heavily Sn-doped 4H-SiC (P6_3mc) with 2.08% substitution on the C sublattice (1.0×10²¹ cm⁻³), periodic array of neutral dopants, site beside 4 Si (hexagonal), at the undoped r2SCAN lattice, site symmetry 3m, no spin-orbit coupling by DFT-r2SCAN (remark: not checked against measurements; another form is close in energy, and other methods may prefer it) => calculated gap between the doped cell's filled and empty bands (at the sampled k-points) 1.590 eV
Sn-substituted 4H-SiC (P63mc, dopant concentration 3.8×10²⁰ cm⁻³, 0.781% of C positions), periodic array of neutral dopants, site beside 4 Si (hexagonal), at the undoped r2SCAN lattice, site symmetry 3m, no spin-orbit coupling by TASK on r²SCAN geometries (remark: not checked against measurements; another form is close in energy, and other methods may prefer it; other states lie between the host-like edges) => calculated gap between the doped cell's filled and empty bands (at the sampled k-points) 1.783 eV